Simulation summary

With r2SCAN, we obtain for monoclinic Cu2ZnB2O6 (#14) an electron band mass of 16.00 mₑ.

With r²SCAN+rVV10, we obtain for orthorhombic MnTeBr (#59) a site-projected magnetic moment of Mn of 4.03 μB, a site-projected magnetic moment of Te of -0.21 μB and a site-projected magnetic moment of Br of 0.03 μB.

With r²SCAN+rVV10, we obtain for monoclinic AgBSe2 (#15) an occupation n_4d per Ag atom of 9.9, a band center ε_4d − E_VBM of occupied Ag states of -3.98 eV, an occupation n_2p per B atom of 2.3, an occupation n_4p per Se atom of 4.3 and a band center ε_4p − E_VBM of occupied Se states of -3.61 eV.

Calculations on tetragonal Cs2PdHg2H4 (#139) with r2SCAN yield a hole effective mass mh* in the (001) plane of 6.1 mₑ and a hole effective mass along the c axis of 0.045 mₑ.

Calculations on orthorhombic Hf3CSb (#63) with r2SCAN yield an atomic volume of 18 A^3/atom.

Calculations on tetragonal Ta4Nb3Mn (#123) with r2SCAN yield an ε1 at 633 nm of -4.8 and an imaginary part of the dielectric function at 633 nm of 21.

Calculations on orthorhombic Rb2PdPt2S4 (#69) with r²SCAN+rVV10 yield a distance between the nearest platinum and sulfur atoms of 2.35 Å, a distance between the nearest palladium and sulfur atoms of 2.36 Å and a distance between the nearest rubidium and sulfur atoms of 3.47 Å.

Calculations on orthorhombic HfCoNiPt (#47) with r2SCAN yield a stiffness coefficient c11 of 303 GPa, a stiffness coefficient c12 of 153 GPa, a stiffness coefficient c13 of 140 GPa, a stiffness coefficient c22 of 319 GPa, a stiffness coefficient c23 of 170 GPa and a stiffness coefficient c33 of 352 GPa.

Calculations on Sr2ZnRhO6 (I4/m) with r2SCAN yield a largest sphere-integrated spin magnetic moment of 1.24 μB.

With r²SCAN + SOC, we obtain for rhombohedral Li3BaTcN3 (#148) a SOC-induced valence-band spin splitting of 0.00 meV, a valence-band spin-splitting constant of 0.00 eV Å, a spin splitting ΔCB of 0.00 meV and a conduction-band spin-splitting constant α of 0.00 eV Å.

With r2SCAN, we obtain for cubic PdCuAuIn (#216) an unscreened Drude plasma frequency ħω_p of 8.57 eV, a lowest-energy plasmon of 11.29 eV, a plasmonic FOM (−Re ε/Im ε) at 633 nm of 3.7, a solar absorptance αs (opaque) of 22 %, a visible transmittance T_vis at a film thickness of 10 nm of 56 % and an average interband ε₂ between 800 and 2500 nm of 3.0.

With HSE06, we obtain for tetragonal Ba2IClF2 (#99) a theoretical smallest direct gap of 5.61 eV, a theoretical band-gap energy (incl. SOC) of 5.27 eV and a theoretical spin-orbit-corrected direct band-gap energy of 5.27 eV.

Calculations on monoclinic Mg2FeWO6 (#14) with r²SCAN+U yield a bulk modulus of 147 GPa.

Calculations on orthorhombic AgPdSbSe3 (#19) with r²SCAN+rVV10 yield a mean atoms-in-molecules (AIM) basin volume for Ag of 20.2 Å^3, a mean atoms-in-molecules (AIM) basin volume for Pd of 19.7 Å^3, a mean atoms-in-molecules (AIM) basin volume for Sb of 24.7 Å^3 and a mean atoms-in-molecules (AIM) basin volume for Se of 25.7 Å^3.

Calculations on Gd2TiO5 (Pnma) with r2SCAN yield a linear pressure coefficient of Eg of -13.6 meV/GPa, a theoretical band-gap deformation potential dE_g/d ln V of 1.82 eV, a theoretical derivative of the smallest direct gap with respect to ln V of 1.82 eV, a fractional change in magnetic moment per fractional change in volume of 0.02 and a K of 134 GPa.

With r2SCAN, we obtain for orthorhombic La3Y2In3 (#71) a L* value of 82, an a* (CIELAB colour) of -2, a color parameter b* of 5 and a chroma C* of 5.